DFT results

Task: estimate the MACE-MPA-0+D3(BJ) (machine-learned potential) result for ScIn3Se4Te2 (Cm).
Answer: modulus of rigidity (Hill average) 12.24 GPa, E_Hill 32.61 GPa and VRH Poisson's ratio 0.332

Task: estimate the SevenNet-0 (machine-learned potential) result for CaCu2P4 (I4/mmm).
Answer: modulus of rigidity (Hill average) 11.86 GPa, E_Hill 33.64 GPa, single-crystal elastic constant C11 88.19 GPa, single-crystal elastic constant C12 60.52 GPa, single-crystal elastic constant C13 56.56 GPa and single-crystal elastic constant C33 90.64 GPa

Q: What does SevenNet-0 (machine-learned potential) give for Mg2ScTi3C2Sn2 (Fmmm)?
A: The modulus of rigidity (Hill average) is 46.74 GPa, the E_Hill is 125.6 GPa, the highest zone-center phonon frequency of the computed cell is 542.6 cm^-1, the alloy formation enthalpy from the P4/mmm parent compounds MgSc2CSn and MgTi2CSn is 5.183 meV per atom, the VRH Poisson's ratio is 0.344 and the polycrystalline longitudinal elastic wave velocity v_l is 6.235 km/s.

Task: estimate the PET-OMat-S (machine-learned potential) result for Ag2SiSe2Te (Cmc2_1).
Answer: modulus of rigidity (Hill average) 14.15 GPa, E_Hill 38.28 GPa, VRH Poisson's ratio 0.353, polycrystalline longitudinal elastic wave velocity v_l 3.414 km/s, transverse wave speed c_T in a polycrystalline solid 1.628 km/s and θ_D from elastic constants 180.7 K

Task: estimate the PET-OMAD-S+D3(BJ) (machine-learned potential) result for Al7P2As3Sb2 (R3m).
Answer: modulus of rigidity (Hill average) 32.86 GPa, E_Hill 85.15 GPa, single-crystal elastic constant C11 116.6 GPa, single-crystal elastic constant C12 47.81 GPa, single-crystal elastic constant C13 40.37 GPa and single-crystal elastic constant C33 135.2 GPa

Q: What does DFT (PBEsol) give for GaNbO4 (I-4)?
A: The modulus of rigidity (Hill average) is 16.52 GPa, the E_Hill is 44.51 GPa, the single-crystal elastic constant C44 is 21.69 GPa and the transverse wave speed c_T in a polycrystalline solid is 2.564 km/s.

Q: What does DFT (PBEsol) give for Ag4TiS4 (I-42m)?
A: The modulus of rigidity (Hill average) is 14.66 GPa, the E_Hill is 40.50 GPa, the single-crystal elastic constant C11 is 100.1 GPa, the single-crystal elastic constant C12 is 54.00 GPa and the single-crystal elastic constant C13 is 45.29 GPa.

Q: What does Stillinger-Weber (force field) give for Cd6S3Se2Te (P3m1)?
A: The modulus of rigidity (Hill average) is 32.19 GPa, the E_Hill is 80.76 GPa, the single-crystal elastic constant C11 is 98.39 GPa, the single-crystal elastic constant C12 is 34.10 GPa, the single-crystal elastic constant C13 is 30.79 GPa and the single-crystal elastic constant C33 is 105.5 GPa.

Q: What does PET-OMAD-S (machine-learned potential) give for tetragonal SiS2 (I-42d)?
A: The modulus of rigidity (Hill average) is 14.91 GPa, the E_Hill is 37.01 GPa, the single-crystal elastic constant C11 is 49.48 GPa, the single-crystal elastic constant C12 is -5.25 GPa, the single-crystal elastic constant C13 is 26.57 GPa and the single-crystal elastic constant C33 is 46.02 GPa.

Task: estimate the Stillinger-Weber (force field) result for HgZn5S3Se3 (P3m1).
Answer: modulus of rigidity (Hill average) 29.48 GPa, E_Hill 78.30 GPa, single-crystal elastic constant C11 115.8 GPa, single-crystal elastic constant C12 55.28 GPa, single-crystal elastic constant C13 53.88 GPa and single-crystal elastic constant C33 125.3 GPa

Task: estimate the MACE-MPA-0 (machine-learned potential) result for AgAuCd2Ga2Te6 (P1).
Answer: modulus of rigidity (Hill average) 12.54 GPa, E_Hill 33.81 GPa, highest zone-center phonon frequency of the computed cell 191.7 cm^-1, alloy formation enthalpy from the Cm parent compounds AgCdGaTe3 and AuCdGaTe3 0.750 meV per atom, VRH Poisson's ratio 0.348 and polycrystalline longitudinal elastic wave velocity v_l 3.006 km/s

Q: What does DFT (PBEsol) give for MgGeSbAsO8 (Cm)?
A: The modulus of rigidity (Hill average) is 43.03 GPa, the E_Hill is 107.6 GPa, the highest zone-center phonon frequency of the computed cell is 897.9 cm^-1, the alloy formation enthalpy from the C2/m parent compounds MgGeSb2O8 and MgGeAs2O8 is 16.12 meV per atom, the VRH Poisson's ratio is 0.250 and the polycrystalline longitudinal elastic wave velocity v_l is 5.137 km/s.

Q: What does DFT (PBEsol) give for SrLa2SnO6 (R3)?
A: The modulus of rigidity (Hill average) is 44.12 GPa, the E_Hill is 116.0 GPa, the single-crystal elastic constant C11 is 209.2 GPa, the single-crystal elastic constant C12 is 114.1 GPa and the single-crystal elastic constant C13 is 69.95 GPa.

Task: estimate the DFT (PBEsol) result for monoclinic AlGaO3.
Answer: modulus of rigidity (Hill average) 84.80 GPa, E_Hill 220.1 GPa, highest zone-center phonon frequency of the computed cell 782.4 cm^-1, alloy formation enthalpy from the C2/m parent compounds Ga2O3 and Al2O3 24.61 meV per atom, VRH Poisson's ratio 0.297 and polycrystalline longitudinal elastic wave velocity v_l 7.863 km/s

Task: estimate the DFT (PBEsol) result for PbSnSSe (R3m).
Answer: modulus of rigidity (Hill average) 32.09 GPa, E_Hill 81.05 GPa, single-crystal elastic constant C11 97.56 GPa, single-crystal elastic constant C12 29.19 GPa, single-crystal elastic constant C13 44.23 GPa and single-crystal elastic constant C33 82.23 GPa

Task: estimate the MACE-MPA-0 (machine-learned potential) result for AgLaYAl (F-43m).
Answer: modulus of rigidity (Hill average) 25.26 GPa, E_Hill 65.56 GPa, single-crystal elastic constant C11 75.86 GPa, single-crystal elastic constant C12 43.18 GPa, single-crystal elastic constant C44 33.82 GPa and VRH Poisson's ratio 0.298

Q: What does SevenNet-0 (machine-learned potential) give for TaW3 (P4/nmm)?
A: The modulus of rigidity (Hill average) is 29.88 GPa, the E_Hill is 86.31 GPa, the single-crystal elastic constant C11 is 321.6 GPa, the single-crystal elastic constant C12 is 245.8 GPa, the single-crystal elastic constant C13 is 226.1 GPa and the single-crystal elastic constant C33 is 296.4 GPa.

Task: estimate the SevenNet-l3i5 (machine-learned potential) result for MoRh3Al2 (P4/mmm).
Answer: modulus of rigidity (Hill average) 75.23 GPa, E_Hill 201.2 GPa, single-crystal elastic constant C11 289.0 GPa, single-crystal elastic constant C12 159.7 GPa, single-crystal elastic constant C13 171.1 GPa and single-crystal elastic constant C33 274.7 GPa

Q: What does SevenNet-0+D3(BJ) (machine-learned potential) give for La2YCu3O6 (C2/m)?
A: The modulus of rigidity (Hill average) is 22.04 GPa, the E_Hill is 61.87 GPa, the highest zone-center phonon frequency of the computed cell is 690.5 cm^-1, the alloy formation enthalpy from the R-3m parent compounds LaCuO2 and YCuO2 is 8.307 meV per atom, the VRH Poisson's ratio is 0.403 and the polycrystalline longitudinal elastic wave velocity v_l is 5.067 km/s.

Q: What does PET-OMAD-S (machine-learned potential) give for Mg3BeSeTe3 (Pmm2)?
A: The modulus of rigidity (Hill average) is 15.53 GPa, the E_Hill is 41.45 GPa, the VRH Poisson's ratio is 0.335, the polycrystalline longitudinal elastic wave velocity v_l is 3.971 km/s, the transverse wave speed c_T in a polycrystalline solid is 1.979 km/s and the θ_D from elastic constants is 216.5 K.

Task: estimate the PET-OMat-S (machine-learned potential) result for MgAu5Al (P4/mmm).
Answer: modulus of rigidity (Hill average) 26.90 GPa, E_Hill 74.50 GPa, single-crystal elastic constant C11 141.1 GPa, single-crystal elastic constant C12 79.58 GPa, single-crystal elastic constant C13 97.32 GPa and single-crystal elastic constant C33 142.2 GPa

Task: estimate the PET-OMat-S (machine-learned potential) result for Hg3In3AsP2Se3 (Cm).
Answer: modulus of rigidity (Hill average) 20.90 GPa, E_Hill 54.46 GPa, highest zone-center phonon frequency of the computed cell 303.4 cm^-1, alloy formation enthalpy from the R3m parent compounds HgInAsSe and HgInPSe 0.376 meV per atom, VRH Poisson's ratio 0.303 and polycrystalline longitudinal elastic wave velocity v_l 3.425 km/s

Task: estimate the MACE-MPA-0 (machine-learned potential) result for Y2Co2Te (P-6m2).
Answer: modulus of rigidity (Hill average) 33.17 GPa, E_Hill 86.89 GPa, single-crystal elastic constant C11 118.6 GPa, single-crystal elastic constant C12 62.76 GPa, single-crystal elastic constant C13 47.91 GPa and single-crystal elastic constant C33 130.8 GPa

Task: estimate the PET-OMAD-S (machine-learned potential) result for ordered Cd0.8Hg0.2Te (I-4).
Answer: modulus of rigidity (Hill average) 12.77 GPa, E_Hill 34.64 GPa, single-crystal elastic constant C11 54.02 GPa, single-crystal elastic constant C12 31.58 GPa, single-crystal elastic constant C13 35.49 GPa and single-crystal elastic constant C33 50.01 GPa

Task: estimate the MACE-MPA-0 (machine-learned potential) result for LaZrCo2Pb2 (P-3m1).
Answer: modulus of rigidity (Hill average) 47.30 GPa, E_Hill 120.5 GPa, single-crystal elastic constant C11 177.9 GPa, single-crystal elastic constant C12 65.33 GPa, single-crystal elastic constant C13 58.65 GPa and single-crystal elastic constant C33 105.1 GPa

Q: What does PET-MAD-S 1.6 (machine-learned potential) give for InGa5Sb3As3 (P3m1)?
A: The modulus of rigidity (Hill average) is 32.07 GPa, the E_Hill is 80.47 GPa, the single-crystal elastic constant C11 is 100.1 GPa, the single-crystal elastic constant C12 is 36.36 GPa, the single-crystal elastic constant C13 is 24.34 GPa and the single-crystal elastic constant C33 is 122.0 GPa.

Task: estimate the PET-OMat-S+D3(BJ) (machine-learned potential) result for ordered Al0.25Sc0.25In0.5N (R-3m).
Answer: modulus of rigidity (Hill average) 112.3 GPa, E_Hill 282.0 GPa, single-crystal elastic constant C11 352.8 GPa, single-crystal elastic constant C12 128.7 GPa, single-crystal elastic constant C13 93.76 GPa and single-crystal elastic constant C33 396.2 GPa

Task: estimate the SG4 result for ordered KIn0.5Ga0.5H2 (Amm2).
Answer: modulus of rigidity (Hill average) 10.67 GPa, E_Hill 26.63 GPa, highest zone-center phonon frequency of the computed cell 1580 cm^-1, alloy formation enthalpy from the Cmcm parent compounds KGaH2 and KInH2 4.299 meV per atom, VRH Poisson's ratio 0.248 and polycrystalline longitudinal elastic wave velocity v_l 3.345 km/s

Task: estimate the DFT (PBEsol) result for ordered In0.5Al0.5P0.5Sb0.5 (P222_1).
Answer: modulus of rigidity (Hill average) 29.46 GPa, E_Hill 75.90 GPa, VRH Poisson's ratio 0.288, empirically predicted hardness H_V 4.449 GPa and polycrystalline longitudinal elastic wave velocity v_l 4.673 km/s

Q: What does MACE-MPA-0 (machine-learned potential) give for ordered Rb0.5K1.5S (P-4m2)?
A: The modulus of rigidity (Hill average) is 9.02 GPa, the E_Hill is 22.88 GPa, the single-crystal elastic constant C11 is 27.96 GPa, the single-crystal elastic constant C12 is 13.34 GPa, the single-crystal elastic constant C13 is 7.95 GPa and the single-crystal elastic constant C33 is 33.53 GPa.

Task: estimate the SevenNet-0+D3(BJ) (machine-learned potential) result for ordered RbLaS0.5Se1.5 (P3m1).
Answer: modulus of rigidity (Hill average) 17.47 GPa, E_Hill 45.16 GPa, single-crystal elastic constant C11 59.39 GPa, single-crystal elastic constant C12 26.09 GPa, single-crystal elastic constant C13 24.84 GPa and single-crystal elastic constant C33 56.42 GPa

Task: estimate the GFN1-xTB (tight binding) result for GaAl2PAs2 (Immm).
Answer: modulus of rigidity (Hill average) 34.01 GPa, E_Hill 89.75 GPa, VRH Poisson's ratio 0.320, polycrystalline longitudinal elastic wave velocity v_l 5.143 km/s, transverse wave speed c_T in a polycrystalline solid 2.649 km/s and θ_D from elastic constants 340.9 K